Computed values

At the r2SCAN meta-GGA level, Hf3Pd2Pb3 (space group P-62m, #189) shows a calculated bandgap energy of 0.00 eV.
According to r²SCAN0, BaLa2O4 (space group Cmcm) (+1.5% uniaxial strain along [100]) has a calculated bandgap energy of 5.06 eV.
According to AK13, C4H12I4N2 (space group P-1, #2) (under an applied pressure of 8 GPa) has a calculated bandgap energy of 1.86 eV.
At the r2SCAN meta-GGA level, FeCo2In (space group P4/mmm, #123) shows a calculated bandgap energy of 0.00 eV.
At the r²SCAN+D3(BJ) level, TiPtSe4 (space group P-3m1) (on the lattice of TiPtS4) shows a calculated bandgap energy of 0.00 eV.
At the HSE06 hybrid DFT level, Ga3PAsSb (space group P3m1, #156) (ε = +2% along [0001], all other strain components zero) shows a calculated bandgap energy of 0.19 eV.
According to HSE03, Al5P4Sb (space group R3m) (+1.5% uniaxial strain along [0001]) has a calculated bandgap energy of 0.33 eV.
At the DFT-LDA level, Ir5GaAl4 (space group P4/mmm) (on the lattice of Co5GaAl4) shows a calculated bandgap energy of 0.00 eV.
According to HSE06@PBE, KNaTa2O6 (space group Amm2, #38) (biaxially strained by +3% in the (100) plane) has a calculated bandgap energy of 4.36 eV.
At the HSE06 hybrid DFT level, TiV2NbO8 (space group P2/m, #10) shows a calculated bandgap energy of 0.00 eV.
According to HSE06 hybrid DFT, ScNi3Ga2 (space group P63/mmc) (-3% uniaxial strain along [0001]) has a calculated bandgap energy of 0.00 eV.
At the HSE06 hybrid DFT level, Al6N5P (space group R3, #146) shows a calculated bandgap energy of 3.81 eV.